Computed values

At the r²SCAN solubility by mass action in a pair-diffusion simulation level, 28.5 nm of Si with 3.1×10¹⁹ cm⁻³ P on 2×10¹⁷ cm⁻³ B, after 0.028 s at 1250 °C shows a surface concentration of electrically active dopant of 3.06 10¹⁹ cm⁻³.